DFT results

a free-standing (001) film of 6 cation layers cut from polar orthorhombic (Pca21) ZrO2 (polar axis c, 1×2 cell, with 2 × (OH⁻ added on the positive face and H⁺ added on the negative face), doped with 1 Hf for Zr per 53 Å² cell, dopants in the middle layers) was studied in r2SCAN+rVV10 (remark: not checked against measurements), where its solution energy (taking up monoclinic HfO2 and giving off monoclinic ZrO2) equals 0.008 eV per Hf.